Computed values

When an F atom (bonded to Al of the surface) of reacted HF (split into F (on Al) and H (on O)) on a-Al2O3 (7.2 OH/nm²) (coverage 0.90 per nm²) is calculated with PBEsol ΔSCF on r2SCAN+rVV10 geometries (remark: its lab check passed, but had no case like this; one small patch, and a learned potential made the glass; the surface is metastable, as it has a lower form; other products may be lower), the fluorine 1s ionisation energy referred to the adsorbate-free surface's vacuum level after calibration against a single measured line is 689.90 eV.